Calculated properties

| Crystal | Symmetry | Theory | Result |
|---|---|---|---|
| C10H10CuN2O4 | P-1 | r2SCAN+rVV10 | mean Bader basin volume (N) 17.3 Å³; mean Bader basin volume (H) 6.6 Å³; mean Bader basin volume (Cu) 9.2 Å³; mean Bader basin volume (C) 9.3 Å³; mean Bader basin volume (O) 15.8 Å³ |
| rhombohedral PbPtF6 | R-3m | DFT-r2SCAN | mean Bader charge (Pb) 1.71 e; mean Bader charge (Pt) 2.02 e; mean Bader charge (F) -0.62 e |
| Co4ZnGa3 | P4/mmm | DFT-r2SCAN | log moment slope with log volume 4.09; hydrostatic bulk modulus 155 GPa |
| monoclinic CsAgZn2Cl6 | C2/c | r2SCAN with spin–orbit coupling | valence spin splitting 0.00 meV; valence spin splitting coefficient α 0.00 eV Å; conduction spin splitting 0.00 meV; conduction spin splitting coefficient α 0.00 eV Å |